Calculations on calcium platinum gold silicide (Ca$_{2}$Pt$_{4}$AuSi$_{3}$) (#115) with r2SCAN yield an ε$_{2}$ at 0.5 eV excluding the intraband (Drude) term of 62, an ε$_{2}$ at 0.75 eV excluding the intraband (Drude) term of 48, an ε$_{2}$ at 1 eV excluding the intraband (Drude) term of 30, an ε$_{2}$ at 1.25 eV excluding the intraband (Drude) term of 20, an ε$_{2}$ at 1.5 eV excluding the intraband (Drude) term of 20 and an ε$_{2}$ at 2 eV excluding the intraband (Drude) term of 14. With r2SCAN, we obtain for CuCo4AlSe8 (F-43m) a computed band-gap energy of 0.57 eV. Calculations on KRbTeO$_{4}$ (#40) with r2SCAN yield an average net Bader charge per Rb atom of 0.88 e, an average net Bader charge per K atom of 0.89 e, an average net Bader charge per Te atom of 3.11 e and an average net Bader charge per O atom of -1.22 e. Calculations on the Nb-Ir-In compound Nb$_{4}$Ir$_{5}$In (#123) with r2SCAN yield a ρλ figure of merit along the worst transport axis of 11.3 ×10⁻¹⁶ Ω m². Calculations on magnesium nickel aluminum oxide (Mg$_{14}$NiAlO$_{16}$) (#123) with r²SCAN+U yield an energy above the convex hull of 90 meV/atom and a mass density of 3.81 g/cm³. With r²SCAN+rVV10, we obtain for Sn$_{2}$BF$_{7}$ (#62) an effective electron mass in the c direction of 0.73 mₑ, an electron effective mass m$_{e}$* along the a direction of 0.85 mₑ and an electron effective mass along [010] of 0.97 mₑ. With r2SCAN, we obtain for strontium platinum silicide (SrPt$_{4}$Si$_{12}$) (#204) an ε$_{2}$ at 0.5 eV excluding the intraband (Drude) term of 134, an ε$_{2}$ at 0.75 eV excluding the intraband (Drude) term of 64, an ε$_{2}$ at 1 eV excluding the intraband (Drude) term of 48, an ε$_{2}$ at 1.25 eV excluding the intraband (Drude) term of 27, an ε$_{2}$ at 1.5 eV excluding the intraband (Drude) term of 14 and an ε$_{2}$ at 2 eV excluding the intraband (Drude) term of 9.7. With r²SCAN+U, we obtain for CeO$_{2}$H$_{2}$F (#11) a ⟨V$_{Bader}$⟩(Ce) of 16.6 Å³, a ⟨V$_{Bader}$⟩(O) of 14.5 Å³, a ⟨V$_{Bader}$⟩(H) of 3.5 Å³ and a ⟨V$_{Bader}$⟩(F) of 14.2 Å³. With r2SCAN, we obtain for the Hf-V-In compound Hf$_{4}$V$_{2}$In$_{5}$ (#10) a magnitude of m$_{s}$(V) with SOC of 1.71 μB. With r2SCAN, we obtain for the Ta-Co-Ir compound TaCo$_{2}$Ir (#123) an elastic modulus c$_{11}$ of 386 GPa, an elastic modulus c$_{12}$ of 261 GPa, an elastic modulus c$_{13}$ of 188 GPa, an elastic modulus c$_{33}$ of 333 GPa, an elastic modulus c$_{44}$ of 193 GPa and an elastic modulus c$_{66}$ of 184 GPa. With r2SCAN, we obtain for lithium ytterbium gold oxide (LiYb$_{4}$AuO$_{8}$) (#65) an electron effective mass m$_{e}$* along the a direction of 17 mₑ and an effective electron mass in the c direction of 21 mₑ. With r2SCAN, we obtain for Ru$_{5}$Zr$_{2}$Si$_{2}$Sb (#127) a Zr 4d partial density of states at the Fermi level per eV per Zr atom of 0.21, a Ru 4d partial density of states at the Fermi level per eV per Ru atom of 0.42, a Si 3p partial density of states at the Fermi level per eV per Si atom of 0.056, a Sb 5s partial density of states at the Fermi level per eV per Sb atom of 0.10 and a Sb 5p partial density of states at the Fermi level per eV per Sb atom of 0.15. With r²SCAN+U, we obtain for sodium thallium plutonium chloride (NaTl$_{2}$PuCl$_{6}$) (#14) a magnitude of m$_{s}$(Pu) with SOC of 4.54 μB and a spin contribution to the total magnetic moment with SOC of 4.85 μB per formula unit. With HSE06, we obtain for C$_{13}$H$_{14}$CuN$_{2}$O$_{6}$ (#2) a computed band-gap energy of 2.39 eV. With r²SCAN+rVV10, we obtain for C$_{13}$H$_{18}$N$_{2}$O$_{5}$ (#2) an average net Bader charge per C atom of 0.46 e, an average net Bader charge per H atom of 0.17 e, an average net Bader charge per O atom of -1.25 e and an average net Bader charge per N atom of -1.34 e. Calculations on palladium silicide (Pd$_{2}$Si) (#166) with HSE06 yield a computed band-gap energy of 0.00 eV. Measurements on Pd2Si (P-62m) find a band gap of 0 eV (a metal, no gap). Calculations on lead iron indium oxide (PbFeIn$_{2}$O$_{6}$) (#146) with r²SCAN+U yield a Pb 6s electron count per atom (filled states) of 1.4, a barycentre of the filled part of the Pb 6s band referenced to the Fermi energy of -6.78 eV, a Pb 6p electron count per atom (filled states) of 0.9, a barycentre of the filled part of the Pb 6p band referenced to the Fermi energy of -4.34 eV, a Fe 3d electron count per atom (filled states) of 5.6 and a barycentre of the filled part of the Fe 3d band referenced to the Fermi energy of -6.49 eV. Calculations on SnAg$_{3}$Br$_{2}$F$_{6}$ (#12) with r2SCAN yield a ρλ figure of merit along the worst transport axis of 107 ×10⁻¹⁶ Ω m² and a degree of spin polarization of the current of -53 %. With r2SCAN, we obtain for the La-Au-Sn compound LaAu$_{2}$Sn (#225) a shear modulus μ of 15.8 GPa, an elastic modulus of 44.7 GPa, a Poisson's ratio ν of 0.41, a mass density of 11.5 g/cm³, a bulk modulus of 85.5 GPa and an A$_{U}$ of 0.08. With r2SCAN, we obtain for TlAsO$_{4}$ (#63) an electric field gradient (EFG) V$_{zz}$ at thallium nuclei of -24.3 ×10²¹ V/m², an electric field gradient asymmetry η at the thallium nucleus of 0.48, an electric field gradient (EFG) V$_{zz}$ at arsenic nuclei of -3.09 ×10²¹ V/m², an electric field gradient asymmetry η at the arsenic nucleus of 0.26, a magnitude of e²qQ/h at the As site of 23.3 MHz and a highest ν$_{NQR}$(As) of 11.8 MHz. Calculations on double perovskite TiMnLa$_{2}$O$_{6}$ with r²SCAN+U yield a bulk modulus K of 159 GPa. With r²SCAN+rVV10, we obtain for C$_{14}$H$_{18}$Br$_{2}$I$_{2}$N$_{2}$ (#2) a C–H nearest-neighbor distance of 1.08 angstrom, a C–N nearest-neighbor distance of 1.35 angstrom, a N–I nearest-neighbor distance of 2.30 angstrom and an I–Br nearest-neighbor distance of 2.72 angstrom. Calculations on CsGaF4 (P4/mmm) with r2SCAN yield an electron effective mass m* of 0.53 mₑ. With r2SCAN, we obtain for La2MnC2 (C2/m) (remark: metallic, and in good metals electrons carry most of the heat) a ratio of bulk modulus to shear modulus of 2.12, a speed of longitudinal sound waves of 4.43 km s⁻¹, a transverse wave speed c$_{T}$ of 2.38 km s⁻¹, a Debye sound velocity v$_{D}$ of 2.66 km s⁻¹, a Debye temperature (Θ$_{D}$) of 301 K and a glass limit of κ$_{lat}$ of 0.74 W m⁻¹ K⁻¹.